Computed values

formula; symmetry; case; functional; remark; γ_surf [J/m²]; measured
ZrNi2Al5(100) surface; I4/mmm; 4.0 Å film; EAM (force field); -; 1.20; -
ordered Zr0.5Ti1.5VC3(100) surface; C2/m; 13.7 Å film; r²SCAN+D3(BJ)-ATM+SOC; doubtful: it includes the strain energy of another functional's geometry; 3.84; -
GaGe2Bi(110) surface; I-42d; 8.5 Å film; r2SCAN; -; 0.68; -
Sc3Ru2PdIn3(10-10) surface; P-62m; 6.6 Å film; r2SCAN; -; 1.50; -
SrTeO4(100) surface; Pbcn; 8.4 Å film; MACE-MPA-0 (machine-learned potential); -; 0.91; -
Cu2SnSSe2(110) surface; Cmc21; 11.8 Å film; HISS; doubtful: it includes the strain energy of another functional's geometry; 0.43; -
NbGa(110) surface; I41/amd; 7.7 Å film; r²SCAN+SOC; doubtful: it includes the strain energy of another functional's geometry; 1.78; -
Zr2RhAu6; C2/m; (001) surface, 6.2 Å film; vdW-DF2; doubtful: it includes the strain energy of another functional's geometry; 1.03; -
Tl2HgSiSe4; I-42m; (100) surface, 11.9 Å film; HSE06; doubtful: it includes the strain energy of another functional's geometry; 0.11; -
AuCu3Al2; I41/amd; (001) surface, 11.5 Å film; BEEF-vdW; doubtful: it includes the strain energy of another functional's geometry; 1.62; -
HgSn3SbAs(100) surface; P21/m; 8.7 Å film; r2SCAN; -; 0.26; -
TiV2Si6(001) surface; C222; 12.8 Å film; SevenNet-l3i5 (machine-learned potential); -; 1.94; -
Zr3Sn(111) surface; Pm-3m; 12.7 Å film; PET-OMAD-S (machine-learned potential); -; 1.49; -
ZrNbNiP(010) surface; P21/m; 7.1 Å film; r²SCAN+rVV10; -; 2.67; -
Y6FeSn2(10-10) surface; P-62m; 20.9 Å film; HSE06; doubtful: it includes the strain energy of another functional's geometry; 1.17; -
AuAg2S2(101) surface; I4/mmm; 3.6 Å film; r²SCAN+SOC; doubtful: it includes the strain energy of another functional's geometry; 0.44; -
body-centered cubic Sr(111) surface; -; 5.4 Å film; PBEsol; -; 0.43; -
CaMg4Pd2(001) surface; P42/mnm; 8.8 Å film; r2SCAN; -; 0.97; -
Ti3Ta2Ru4Co(110) surface; P4mm; 8.6 Å film; HSE06; doubtful: it includes the strain energy of another functional's geometry; 2.33; -
rhombohedral HoOF(0001) surface; -; 18.8 Å film; PBEsol; -; 1.12; -
Ru2ZnAl3; P4/mmm; (101) surface, 8.7 Å film; HISS+SOC; doubtful: it includes the strain energy of another functional's geometry; 2.57; -
Sc3Pd2In3; P-62m; (10-10) surface, 19.2 Å film; optB88-vdW; doubtful: it includes the strain energy of another functional's geometry; 1.50; -
ZnSe(11-20) surface; R3m; 9.9 Å film; r²SCAN+D4+SOC; doubtful: it includes the strain energy of another functional's geometry; 0.49; ZnSe (F-43m): surface energy = 0.6 J/m² ((110) face, fracture energy, fracture experiments)
Zr2Ti3Ni2(010) surface; C2/m; 9.7 Å film; r²SCAN+rVV10; -; 2.32; -